Within DFT (PBEsol), CoMo5Nb6 in Immm is found to have an elastic Debye temperature of 412.3 K.
Pb3ZnSSe3 in Amm2 was studied in PET-OMAD-S (machine-learned potential), where its elastic Debye temperature equals 158.8 K.
ZnHg2MgSe4 in I-42m was studied in r2SCAN meta-GGA, where its elastic Debye temperature equals 186.3 K.
AcTlSe2 in R-3m was studied in DFT (PBEsol), where its elastic Debye temperature equals 165.3 K.
Within DFT (PBEsol), AgSn2Bi in Cmcm is found to have an elastic Debye temperature of 126.0 K.
Within PET-OMAD-S (machine-learned potential), Al2In3N2P3 in Imm2 is found to have an elastic Debye temperature of 368.3 K.
Al2Ga4Ca3 in C2/m was studied in DFT (PBEsol), where its elastic Debye temperature equals 362.4 K.
ZnV2N in R-3m was studied in DFT (PBEsol), where its elastic Debye temperature equals 605.1 K.
Within r2SCAN meta-GGA, TlAl3Au4Ti4 in P-43m is found to have an elastic Debye temperature of 304.9 K.
Within SevenNet-l3i5 (machine-learned potential), AlCaGeO4F in C2/c is found to have an elastic Debye temperature of 568.7 K.
Within DFT (PBEsol), Pt3S2Se2Te2 in C2/m is found to have an elastic Debye temperature of 212.9 K.
Os2TiMg in Cmmm was studied in r2SCAN meta-GGA, where its elastic Debye temperature equals 357.0 K.
Rb4Au2O in C2/m was studied in DFT (PBEsol), where its elastic Debye temperature equals 128.1 K.
Within DFT (PBEsol), Al3GaW3Ge2 in C2 is found to have an elastic Debye temperature of 438.5 K.
Within DFT (PBEsol), Ti2ZnSn in I4/mmm is found to have an elastic Debye temperature of 398.9 K.
TiP4 in Cmmm was studied in r2SCAN meta-GGA, where its elastic Debye temperature equals 572.2 K.
Within PET-OMat-S (machine-learned potential), GaBaGeSb3 in P2_1/m is found to have an elastic Debye temperature of 163.7 K.
CuAgHPS4 in P1 was studied in r2SCAN meta-GGA, where its elastic Debye temperature equals 278.9 K.
Within DFT (PBEsol), Zn2RhIr2Y3Mg in Amm2 is found to have an elastic Debye temperature of 263.4 K.
Within DFT (PBEsol), GaSc3O in Pmmm is found to have an elastic Debye temperature of 406.4 K.
Within SevenNet-l3i5 (machine-learned potential), HfK2HF5 in Amm2 is found to have an elastic Debye temperature of 305.6 K.
Within SevenNet-l3i5 (machine-learned potential), AlGa4P4Sb in Cm is found to have an elastic Debye temperature of 348.3 K.
Within SevenNet-l3i5 (machine-learned potential), NbTa2Hf9O3 in P-3m1 is found to have an elastic Debye temperature of 229.2 K.
Within PET-OMat-S (machine-learned potential), TiRh2Au6 in Immm is found to have an elastic Debye temperature of 209.8 K.